r²SCAN+rVV10 run on Sr2Ru4Ge2AsP [Amm2], +2% biaxial strain in the (100) plane (remark: doubtful) finished: electronic DOS in a window of about ±0.2 eV centered on the Fermi energy = 0.435 states/eV per atom
HISS+SOC run on MoZrSnSe6 [R3] (remark: doubtful: the gap is so narrow that the bands may be crossed or inverted) finished: computed Eg = 0.09 eV